Simulation summary

Q: What does HSE06 on r2SCAN geometries give for an O atom (bonded to 2 In, 1 Ga and 1 Zn; 3.43 Å from the defect) at an O vacancy holding two H (charge 0; as two H on metals; the missing O was bonded to 1 In, 1 Ga and 1 Zn; nearest metals Zn at 2.1 Å, In at 2.1 Å, Zn at 2.7 Å, Ga at 3.0 Å and Ga at 3.1 Å) in a-InGaZnO₄ model prepared by cooling at 3 K/ps (remark: such values missed their lab check; a learned potential made the glass)?
A: The C_Q(¹⁷O) is 2.21 MHz.